Calculated properties

optB88-vdW//r2SCAN+rVV10 gives the reaction O-H* + GaMe3 → O-GaMe2* + CH4 (GaMe3 = trimethylgallium) on amorphous Al₂O₃ film surface with an areal OH density of 7.2/nm² (1.11 nm² supercell) (remark: not checked against measurements; one patch of a glass that a learned potential made; the slab has a lower form) a reaction energy from the separated reactants to the adsorbed products of -2.55 eV, a reaction energy from the separated reactants to the separated products of -2.29 eV and a desorption energy E_des of the gas-phase product of 0.26 eV.

rev-vdW-DF2 predicts that the reaction CH3CNHC* → CH3CNC* + H* on Ru(10-15) (remark: not checked against measurements) has an energy change of the surface reaction, each species adsorbed on its own of -0.03 eV.

optB88-vdW//rev-vdW-DF2 predicts that *SiCl₂CH₃ → *SiClCH₃ + *Cl over Ir(111) (remark: not checked against measurements) has an energy change of the surface reaction, each species adsorbed on its own of -0.29 eV.

optB88-vdW//rev-vdW-DF2 predicts that the reaction CH2CCH* + O* → CH2CC* + OH* on Mo(111) (remark: not checked against measurements) has an energy change of the surface reaction, each species adsorbed on its own of 0.25 eV.